crystal  symmetry  case  method  remark  highest phonon wavenumber at q = 0 (without LO–TO splitting) [cm⁻¹]
InGaB2P4  Amm2, No. 38  -  PET-MAD-S 1.6 (machine-learned potential)  without LO-TO splitting  677
Nb6RuAlC4  P-6m2  -  PBEsol  without LO-TO splitting  631
BaAu2  P6/mmm, No. 191  -  HSE06  without LO-TO splitting  103
AlNO4  I-4, No. 82  -  PBEsol  without LO-TO splitting  941
OsPt4  I4/m, No. 87  -  PBEsol  without LO-TO splitting  186
MgCdSe2  P-4m2  -1.5% biaxial strain in the (100) plane  PBEsol  without LO-TO splitting  309
SnSe2  I-42d, No. 122  -  GAM  without LO-TO splitting  222
MnNiO2  Cmmm, No. 65  at 12 GPa  r2SCAN  without LO-TO splitting  545
YHBrI  P63mc, No. 186  +1% uniaxial strain along [0001]  PET-OMAD-S+D3(BJ) (machine-learned potential)  without LO-TO splitting  1062
FrLi3S2  P-3m1, No. 164  +2% biaxial strain in the (10-10) plane  r2SCAN  without LO-TO splitting  663
GdNiO3  R-3c, No. 167  -  PET-OMat-S (machine-learned potential)  without LO-TO splitting  586
AgGa3As2Te2  P-4m2, No. 115  on the lattice of AgAl3As2Te2  PBEsol  without LO-TO splitting  250